Computed values

Crystal & Space group & System & Method & Remark & Result \\
\hline
Li₂MnTeO₆ & #5 & neutral lithium self-interstitial (Liᵢ), 30-atom cell, from the pure elements & mBEEF & doubtful: it includes the strain energy of another functional's geometry & ΔE_f -2.72 eV \\
Zr₂VN₃ & #71 & - & DFT-LDA & - & magnetic moment per atom 0.14 μB per atom \\
LaAuCu₄ & #216 & neutral copper antisite on the gold site (Cu_Au), 24-atom cell & DFT-LDA & - & average DOS within approximately ±0.4 eV of the Fermi level 0.466 states/eV per atom \\
W2HfTiSi2Ge6 & C2 & - & HSE06 hybrid DFT & doubtful: it includes the strain energy of another functional's geometry & E_f -0.18 eV/atom \\